Crystal; Space group; Method; Cell volume per atom [A^3/atom]
NiRhY2; P4/mmm; r2SCAN; 19.6
Mn2WSi; Fm-3m; r2SCAN; 11.9